SCAN predicts that rubidium azide (RbN3) in P4/mmm, tetragonal (at 12 GPa) (remark: doubtful) has a directionally averaged hole effective mass (harmonic mean) of 1.491 m0.
DFT (LDA) predicts that wurtzite beryllium oxide (at 6 GPa) has a directionally averaged hole effective mass (harmonic mean) of 1.054 m0.